Computed values

MgB2GeN4 [I-42m] was studied in SG4, where its electron effective mass equals 0.58 mₑ.
Within PBEsol, Li2InGaSe2Te2 [P1] is found to have an electron effective mass of 0.14 mₑ.
Within PBEsol, Pb5SnS3Te3 [P3m1] (-1.2% axial strain in the [0001] direction) (remark: doubtful: the gap is so narrow that the bands may be inverted) is found to have an electron effective mass of 0.12 mₑ.
Within HSE06, InAlPAs [P3m1] (+3% axial strain in the [1-100] direction) is found to have an electron effective mass of 0.16 mₑ.
Within rVV10, C2H8CdI2N4Se2 [P2_1/c] (in the C2H8CdI2N4S2 lattice) is found to have an electron effective mass of 0.57 mₑ.
alpha-SrSiO3 (-1.5% (010) biaxial strain, out-of-plane dimension fixed) was studied in PBEsol, where its electron effective mass equals 0.46 mₑ.
Ca2AsI [P3m1] (+3.38% [0001]/[1-100] shear strain) was studied in r2SCAN+SOC (remark: doubtful), where its electron effective mass equals 0.77 mₑ.
Within HSE06+D3(BJ), C18H12Cl4 [P-1] (remark: doubtful: the cell isn't fully relaxed) is found to have an electron effective mass of 0.65 mₑ.
LaAgTiO4 [P4/nmm] (external pressure of 12 GPa) was studied in PBEsol, where its electron effective mass equals 0.89 mₑ.
Na2TlSbO4 [I-42m] was studied in PBEsol, where its electron effective mass equals 0.89 mₑ.
Within r2SCAN, SrPdCl6 [R-3m] (remark: doubtful) is found to have an electron effective mass of 0.35 mₑ.
AuPbSeF [P4/nmm] (in the AgPbSeF lattice) was studied in r2SCAN, where its electron effective mass equals 0.39 mₑ.